DFT results

## cubic TiMn2 [Fd-3m], spins parallel
LDA results
density of electronic states g(E) within roughly 0.2 eV on either side of the Fermi level: 1.628 states/eV per atom
largest local magnetic moment (spin contribution): 0.009 Bohr magnetons

## monoclinic CuSe [C2/m]
PBEsol results
density of electronic states g(E) within roughly 0.2 eV on either side of the Fermi level: 0.414 states/eV per atom
average band velocity magnitude at EF: 5.437 10⁵ m/s

## orthorhombic CuAuAgIn [Pmm2]
LDA results
density of electronic states g(E) within roughly 0.2 eV on either side of the Fermi level: 0.320 states/eV per atom

## tetragonal Sc5Co4Ga [P4/mmm], +0.8% uniaxial strain along [100]
r2SCAN results
density of electronic states g(E) within roughly 0.2 eV on either side of the Fermi level: 0.371 states/eV per atom
electron spin polarization in an energy window around EF: 15.24 %
largest local magnetic moment (spin contribution): 1.176 Bohr magnetons

## orthorhombic Pt3GeS4 [Pmm2]
HISS results
remark: doubtful: it relaxed to a cell whose proportions differ from the given one's by over 8%
density of electronic states g(E) within roughly 0.2 eV on either side of the Fermi level: 0.405 states/eV per atom

## monoclinic GeC [P21/m], at 2.5 GPa
HSE06 results
density of electronic states g(E) within roughly 0.2 eV on either side of the Fermi level: 0.096 states/eV per atom

## cubic Bi3AlO [Pm-3m]
LDA results
density of electronic states g(E) within roughly 0.2 eV on either side of the Fermi level: 0.656 states/eV per atom

## Cr4CoNiB4 [Pmmm], +2% biaxial strain in the (100) plane
LDA results
density of electronic states g(E) within roughly 0.2 eV on either side of the Fermi level: 0.704 states/eV per atom

## tetragonal Sr2IrO4 [I4/mmm]
PBEsol results
density of electronic states g(E) within roughly 0.2 eV on either side of the Fermi level: 0.506 states/eV per atom

## cubic MnRhCoGe [F-43m], -1% uniaxial strain along [111]
HSE06 results
density of electronic states g(E) within roughly 0.2 eV on either side of the Fermi level: 0.246 states/eV per atom
electron spin polarization in an energy window around EF: 42.97 %
largest local magnetic moment (spin contribution): 3.848 Bohr magnetons

## orthorhombic ScB2 [Cmcm]
r2SCAN results
density of electronic states g(E) within roughly 0.2 eV on either side of the Fermi level: 0.456 states/eV per atom

## tetragonal Hf2PdSi2 [P4/mbm]
LDA results
density of electronic states g(E) within roughly 0.2 eV on either side of the Fermi level: 0.351 states/eV per atom